{"compound": "columbite-type O2Sn", "method": "DD-r²SCANH with spin-orbit coupling", "excess of the least direct gap over the band gap by DD-r2SCANH [eV]": 0.00}
{"compound": "TaC", "space_group": "P63/mmc", "method": "PBEsol", "density [g/cm³]": 14.66, "states at Fermi level [per eV per atom]": 0.35, "experiment": "TaC (NaCl type, Fm-3m): density 14.5 g/cm³ (X-ray density)"}
{"compound": "ErPtSn", "space_group": "P-62m", "method": "PBE", "formation energy [eV per atom]": -1.08}
{"compound": "Al2RaSe4", "space_group": "C2", "method": "HSEsol", "formation energy [eV per atom]": -1.36}
{"compound": "AsMn2TeTl", "space_group": "P3m1", "method": "r²SCAN+rVV10", "largest atomic moment [μB]": 4.17, "magnetisation [T]": 0.00, "lead of parallel spins over the best other order [meV per magnetic atom]": -270}
{"compound": "Se3Ta2Te", "space_group": "Pm", "method": "r²SCAN+rVV10", "formation energy [eV per atom]": -0.80}
{"compound": "AsLi2Na", "space_group": "Fm-3m", "method": "r²SCANh", "net magnetic moment [μB per atom]": 0.00}
{"compound": "Ca3Cl2Fe2O5", "space_group": "Cmme", "method": "r²SCAN+U", "largest atomic moment [μB]": 3.76, "magnetisation [T]": 0.00, "lead of parallel spins over the best other order [meV per magnetic atom]": -299}
{"compound": "CuF6Mn", "space_group": "P-1", "method": "PBE", "formation energy [eV per atom]": -2.02}
{"compound": "CaCeO8V2", "space_group": "I-4m2", "method": "r2SCAN", "formation energy [eV per atom]": -3.09}
{"compound": "CdF4V", "space_group": "P2_1/c", "system": "start: HSE06", "method": "spin-polarised G₀W₀@HSE06", "margin from the conduction edge up to the lowest empty d level by G0W0 from HSE06 [eV]": 3.96}
{"compound": "CoK2S3", "space_group": "C2/m", "method": "r2SCAN", "largest atomic moment [μB]": 2.37, "magnetisation [T]": 0.00, "lead of parallel spins over the best other order [meV per magnetic atom]": -60}
{"compound": "Ba2Cu2MgS4", "space_group": "Fddd", "method": "HSE06", "calculated least direct gap [eV]": 0.34}
{"compound": "Cl3Cu2I2Mo", "space_group": "Amm2", "method": "r²SCAN+rVV10", "volume [Å³ per atom]": 25.8}
{"compound": "Ag4Ca4Cd", "space_group": "I4/mmm", "method": "r2SCAN", "net magnetic moment [μB per atom]": 0.00}
{"compound": "AlB2Mn2PtRh4", "space_group": "Pmc2_1", "method": "r2SCAN", "net magnetic moment [μB per atom]": 0.00}